r2SCAN gives TaPt6Ag intermetallic (P4/mmm) a plasma frequency of 4.65 eV, a rms Fermi velocity of 4.17 ×10⁵ m/s, a resistivity times mean free path of 10.7 ×10⁻¹⁶ Ω m², a lowest plasma frequency of 3.88 eV, a highest plasma frequency of 4.99 eV and a resistivity times mean free path along best axis of 9.68 ×10⁻¹⁶ Ω m².

r2SCAN gives YZnGa2Al intermetallic (I-4m2) a plasma frequency of 4.36 eV, a rms Fermi velocity of 5.43 ×10⁵ m/s, a resistivity times mean free path of 16.1 ×10⁻¹⁶ Ω m², a lowest plasma frequency of 4.15 eV, a highest plasma frequency of 4.74 eV and a resistivity times mean free path along best axis of 12.3 ×10⁻¹⁶ Ω m².

r2SCAN gives La3Pd7As4 (C2/m) a plasma frequency of 2.35 eV, a rms Fermi velocity of 3.70 ×10⁵ m/s, a resistivity times mean free path of 36.9 ×10⁻¹⁶ Ω m², a lowest plasma frequency of 1.52 eV, a highest plasma frequency of 3.02 eV and a resistivity times mean free path along best axis of 24.0 ×10⁻¹⁶ Ω m².

r2SCAN predicts that Mg2HfPt9 intermetallic (P4/mmm) has a plasma frequency of 4.73 eV, a rms Fermi velocity of 4.28 ×10⁵ m/s, a resistivity times mean free path of 10.4 ×10⁻¹⁶ Ω m², a lowest plasma frequency of 3.94 eV, a highest plasma frequency of 5.08 eV and a resistivity times mean free path along best axis of 9.01 ×10⁻¹⁶ Ω m².

r2SCAN predicts that MgCo6As4 (magnesium cobalt arsenide) (P-6m2) has a plasma frequency of 1.45 eV, a rms Fermi velocity of 2.00 ×10⁵ m/s, a resistivity times mean free path of 50.0 ×10⁻¹⁶ Ω m², a lowest plasma frequency of 0.79 eV, a highest plasma frequency of 2.25 eV and a resistivity times mean free path along best axis of 22.0 ×10⁻¹⁶ Ω m².

r2SCAN gives La3CoRu intermetallic (P2_1/m) a plasma frequency of 1.94 eV, a rms Fermi velocity of 2.43 ×10⁵ m/s, a resistivity times mean free path of 33.9 ×10⁻¹⁶ Ω m², a lowest plasma frequency of 1.50 eV, a highest plasma frequency of 2.42 eV and a resistivity times mean free path along best axis of 23.4 ×10⁻¹⁶ Ω m².

r2SCAN predicts that Rh6IrCu intermetallic (C2/m) has a plasma frequency of 4.52 eV, a rms Fermi velocity of 3.24 ×10⁵ m/s, a resistivity times mean free path of 8.57 ×10⁻¹⁶ Ω m², a lowest plasma frequency of 4.43 eV, a highest plasma frequency of 4.69 eV and a resistivity times mean free path along best axis of 8.21 ×10⁻¹⁶ Ω m².

r2SCAN+rVV10 predicts that La3BiNTe (P21/m) has a plasma frequency of 2.11 eV, a rms Fermi velocity of 3.44 ×10⁵ m/s, a resistivity times mean free path of 40.4 ×10⁻¹⁶ Ω m², a lowest plasma frequency of 1.78 eV, a highest plasma frequency of 2.41 eV and a resistivity times mean free path along best axis of 32.1 ×10⁻¹⁶ Ω m².